Computed values

RuNi2Si6 (Immm), (001) surface, 11.7 Å film | r²SCAN | density of states within about 0.2 eV of the Fermi level: 0.365 states/eV per atom
Pd1 Pt3 Si3 Sn1 Ti4 (R3m) | r²SCAN | hole mass (harmonic mean over directions): 0.720 m_e | energy of mixing from Ti4PdPt3Sn4 and Ti4PdPt3Si4 in the P-43m structure: 22.06 meV/atom
B1 La1 N1 Ni1(001) slab (P4/nmm), t_film = 7.5 Å | PBE | calculated band gap: 0.00 eV [expt.: bulk B1 La1 N1 Ni1 (P4/nmm): band gap 0 eV (a metal, no gap)]
Si4 V1 W1(010) slab (Cmmm), t_film = 7.8 Å | MACE-MPA-0 (machine-learned potential) | surface energy: 1.92 J/m²
Hf4 S16 Ti3 Zr1 (P-3m1) | PBE+D3(BJ) (remark: doubtful: the cell and its end members may not have kept one structure) | energy of mixing from HfZrS4 and HfTiS4 in the P-3m1 structure: 1.759 meV/atom
C2 Hf1 Ti1(110) slab (P4/mmm), t_film = 4.5 Å | PBEsol | surface energy: 1.95 J/m²
Al4 Pd1 Zn1(100) slab (I422), t_film = 9.3 Å | WC | calculated band gap: 0.00 eV
Cd3PbSn2S6 (Pm) | PET-MAD-S 1.6 (machine-learned potential) | elastic Debye temperature: 235.5 K
C3 Ge1 Si4 (P-43m), N-on-Ge substitution (N(Ge)), substitution level 1/4 | LDA (remark: doubtful: it includes the strain energy of another functional's geometry) | substitution energy: -5.22 eV
Cd1 Hg1 Te2 (R3m), Al-on-Hg substitution (Al(Hg)), substitution level 1/7 | LDA (remark: doubtful: it includes the strain energy of another functional's geometry) | substitution energy: -0.19 eV
Cd4 Mg1 Se5(11-20) slab (R3m), t_film = 8.7 Å | r2SCAN+D3(BJ) | ionization potential: 6.12 eV
wurtzite MgTe (P63mc), neutral Li interstitial, 36-atom cell | HSE06 (remark: doubtful) | net spin moment of the cell: 1 μB
SnBiSbTe4 (C2/m) | LDA | calculated band gap: 0.15 eV
I1 Li1 O1 Pb1(010) slab (C2/m), t_film = 10.1 Å | PBE | electron affinity: 3.07 eV
Pb4 S2 Se1 Te1 (R3m) | PBE | lowest optical phonon at the zone centre (negative if imaginary): 16.31 cm⁻¹
As1 Ga1 (P-3m1) | r²SCAN | density of states within about 0.4 eV of the Fermi level: 0.435 states/eV per atom
Al2 Si2 Sr1(10-11) slab (P-3m1), t_film = 6.5 Å | PET-OMAD-S (machine-learned potential) | surface energy: 1.01 J/m²
Hf1 O8 Ti1 Zr2 (I-4), neutral interstitial Zr (Zr(i)), supercell of 24 atoms | PBE | largest shift of a host atom: 0.289 Å
Al1 F5 Fe1(100) slab (Immm), t_film = 3.6 Å | RPBE | electron affinity: 4.05 eV
zinc-blende AlP(110) slab, t_film = 5.8 Å | r2SCAN+rVV10 | electron affinity: 5.09 eV
Ca2 Cr1 O6 Re1 (Fm-3m) | PET-OMat-S (machine-learned potential) | volume: 11.9 Å³ per atom
Mg2PtSi (P63/mmc), neutral Mg vacancy, 32-atom cell, from the pure elements | MACE-MPA-0 (machine-learned potential) | formation energy: -0.06 eV
Ga1 Se1 (P-6m2), 2D sheet, 2 monolayers | PBE+D3(BJ) | mean distance to the nearest neighbour: 2.461 Å | height between the outermost atoms: 12.76 Å | mean spacing of the layers: 7.949 Å
Ge1 Si1 (Pm), neutral antisite Si on the Ge sublattice (Si(Ge)) (site 1 of 4), supercell of 32 atoms | PBE | mean outward shift of the defect site's first shell of neighbours: -0.043 Å | largest shift of a host atom: 0.044 Å
Al2 Bi1 O6 Ti1 (R3) | MACE-MPA-0 (machine-learned potential) | bulk modulus: 148 GPa
As4 Ge1 Si1 Zn2 (I-4), Bi-on-Ge substitution (Bi(Ge)), substitution level 1/4 | PBE (remark: doubtful) | net spin moment of the cell: 0.171 μB | largest spin moment on one atom: 0.012 μB
Al1 Ga3 O8 Zn2 (R-3m), neutral Zn vacancy (V(Zn)), 28-site supercell, all Δμ = 0 relative to the elemental phases | RPBE (remark: doubtful: it includes the strain energy of another functional's geometry) | formation energy: 6.08 eV
Hg1 Mg2 Se1 Te3 Zn1 (Aem2) | MACE-MPA-0 (machine-learned potential) | formation energy: -0.66 eV per atom
Cd6 S5 Te1 (P3m1), neutral Cd vacancy (V(Cd)) (site 3 of 6), supercell of 36 atoms | PBEsol (remark: doubtful: the moment doesn't fit the electron count, so bands are partly filled on this k-mesh) | net spin moment of the cell: 1.111 μB | largest spin moment on one atom: 0.143 μB
Al5GaN6 (P31m), (10-10) surface, 9.4 Å film | HSE06 | calculated band gap: 4.10 eV
N3 Na1 Si2 (Cmc2_1) | PET-OMat-S (machine-learned potential) | formation energy: -1.08 eV per atom
alpha-MoB2 (P6/mmm), (11-20) surface, 7.5 Å film | r²SCAN | work function: 5.25 eV